First-principles data

1. trigonal ordered PtSSe0.5Te0.5 (P3m1), Cl_Te defect (site 2 of 2), on 1 of 6 sublattice sites: PET-OMat-S (machine-learned potential) (remark: doubtful: it includes the strain energy of another functional's geometry) energy of substitution -0.04 eV
2. cubic Y2PdAg (Fm-3m), Zn_Ag defect, on 1 of 8 sublattice sites: r2SCAN+SOC (remark: doubtful: it includes the strain energy of another functional's geometry) energy of substitution -0.13 eV
3. tetragonal Ca2Au3InAl4 (P-4m2), Hg_In defect, on 1 of 4 sublattice sites: PET-OMAD-S (machine-learned potential) energy of substitution -0.10 eV
4. monoclinic U3Fe2Si7 (P2/m), Zr_U defect (next to 2 Fe and 12 Si), on 1 of 6 sublattice sites: PBEsol energy of substitution -0.50 eV